With HSE06+SOC, we obtain for In0.4375Ga0.5625As0.625P0.375/In0.4375Al0.375Ga0.1875P on a (001) GaAs substrate a valence-band offset (first layer minus the second layer) of 0.645 eV and a theoretical energy gap of the first layer of 1.20 eV. With r2SCAN+rVV10, we obtain for MgF2(110) deposited on ScPO4(100) a work of separation of 0.496 J m-2, a closest atomic contact across the interface of 2.16 Å and an interface dipole barrier of 0.901 eV. With HSE06+SOC, we obtain for In0.1875Ga0.8125As/In0.3125Al0.6875As on a (001) GaAs substrate a conduction-band offset (second layer minus the first layer) of 0.403 eV, a valence-band offset (first layer minus the second layer) of 0.316 eV, a theoretical energy gap of the first layer of 1.03 eV and a theoretical energy gap of the second layer of 1.75 eV. Calculations on Fm-3m SrSe(100) on Pm-3m SrTiO3(100) with r2SCAN+rVV10 yield a work of separation of 0.630 J m-2, a closest atomic contact across the interface of 2.58 Å and an interface dipole barrier of -0.117 eV.